Computed values

LDA gives monoclinic Ag<sub>2</sub>CO<sub>3</sub> (silver carbonate) (P2<sub>1</sub>/m, monoclinic) (12 GPa) a calculated E<sub>g</sub> of 0.66 eV. Measurements on Ag2CO3 (monoclinic, P21/m) at ambient pressure find a band gap of 2.5 eV. r²SCAN gives rhombohedral CaZrN<sub>2</sub> (calcium zirconium nitride) (R-3m, rhombohedral) (4 GPa) (remark: without LO-TO splitting) a highest-frequency Γ mode without LO–TO splitting of 630 cm-1. optB88-vdW gives tetragonal ordered In<sub>0.4</sub>Ga<sub>0.4</sub>Al<sub>0.2</sub>P (I-4m2, tetragonal) a cell volume per atom of 23.4 Å³ per atom. GGA-PBEsol gives Ca2AlNbO6 (Fm-3m) a cell volume per atom of 11.2 Å³ per atom.